HgCd3Se2Te2 (Cmm2) was studied in LDA, where its formation energy equals -0.35 eV/atom.
HfI6V (No. 12) (+1.5% biaxial strain in the (0001) plane) was studied in r2SCAN+D3(BJ), where its volume equals 38.8 Å³/atom.
Within MACE-MPA-0 (machine-learned potential), Cl3NaV (No. 194) (remark: not the ground state) is found to have a volume of 24.3 Å³/atom.
Within LDA, B2GaNSb2 (No. 156) is found to have a density of states within about 0.2 eV of the Fermi level of 0.084 states/eV per atom.